Simulation summary

crystal; symmetry; functional; mean atomic volume [Å^3/atom]
MgGa2SiAs4; I-42m, #121; HSEsol; 22.7